DFT results

Calculations on baddeleyite-type HfO2 (at 4 GPa) with r2SCAN meta-GGA yield a lowest optical phonon at the zone centre (negative if imaginary) of 132.5 cm⁻¹, a mean lattice thermal conductivity at 300 K of 14.78 W/(m K) and a mean lattice thermal conductivity at 300 K with a single isotope of each element of 14.84 W/(m K). Experiment gives HfO2 (monoclinic, P21/c) at ambient pressure a thermal conductivity of 1.14 W/(m K).
With HSE06 hybrid DFT, we obtain for rock-salt InAs (space group Fm-3m) (+2% biaxial strain in the (001) plane, other dimensions held) a lowest optical phonon at the zone centre (negative if imaginary) of 79.30 cm⁻¹.
Calculations on SnZnCu2S2Te2 (space group Fmm2) (at 4 GPa) with r2SCAN meta-GGA yield a lowest optical phonon at the zone centre (negative if imaginary) of 48.16 cm⁻¹.
With SevenNet-0 (machine-learned potential), we obtain for the Hf-Ta-Co-Ni compound HfTaCoNi (space group Amm2) a lowest optical phonon at the zone centre (negative if imaginary) of 87.08 cm⁻¹.
With PET-OMat-S+D3(BJ) (machine-learned potential), we obtain for KSbSe2 (space group R-3m) a lowest optical phonon at the zone centre (negative if imaginary) of 68.81 cm⁻¹, a mean lattice thermal conductivity at 300 K of 1.595 W/(m K), a lattice thermal conductivity across the c axis at 300 K of 1.717 W/(m K), a lattice thermal conductivity along the c axis at 300 K of 1.351 W/(m K) and a mean lattice thermal conductivity at 300 K with a single isotope of each element of 1.601 W/(m K).
Calculations on δ′-Ti2N (space group I41/amd) (-3% equibiaxial strain in (100)) with DFT (PBEsol) yield a lowest optical phonon at the zone centre (negative if imaginary) of 227.3 cm⁻¹.
With DFT-LDA, we obtain for CsK2SbO4 (space group I-4) a lowest optical phonon at the zone centre (negative if imaginary) of 39.76 cm⁻¹.
Calculations on Hf3Te2 (space group I4/mmm) with HSE06+D3(BJ) yield a lowest optical phonon at the zone centre (negative if imaginary) of 70.59 cm⁻¹.
With PET-OMat-S (machine-learned potential), we obtain for lanthanum zirconium germanide (LaZrGe) (space group P4/nmm) a lowest optical phonon at the zone centre (negative if imaginary) of 70.19 cm⁻¹.
With DFT (PBEsol), we obtain for Mg3BN3 (space group P4/mmm) (+2.4% uniaxial strain along [110]) a lowest optical phonon at the zone centre (negative if imaginary) of 139.1 cm⁻¹, a mean lattice thermal conductivity at 300 K of 12.14 W/(m K), a lattice thermal conductivity across the c axis at 300 K of 14.14 W/(m K), a lattice thermal conductivity along the c axis at 300 K of 8.155 W/(m K) and a mean lattice thermal conductivity at 300 K with a single isotope of each element of 12.41 W/(m K).
With r2SCAN meta-GGA, we obtain for Y2MgSiO6 (space group I4/m) (lattice parameters set to MgLa2SiO6 values) a lowest optical phonon at the zone centre (negative if imaginary) of -181.7 cm⁻¹, a mean electronic relative permittivity of 4.019, a long-wavelength refractive index (mean over directions) of 2.005 and a birefringence (extraordinary less ordinary index) of 0.100.
Calculations on LaAl2SiSn (space group P3m1) with PET-OMAD-S (machine-learned potential) yield a lowest optical phonon at the zone centre (negative if imaginary) of 81.97 cm⁻¹.